Compound & Space group & System & Method & Defect formation enthalpy ΔH$_{f}$ [eV] \\
\hline
Ca$_{2}$Pt$_{3}$Si$_{4}$Ti & P$\bar{4}$m2, No. 115 & neutral interstitial Si (Si$_\text{i}$), 30-atom cell, chemical potentials of the pure elements & r2SCAN & 1.86 \\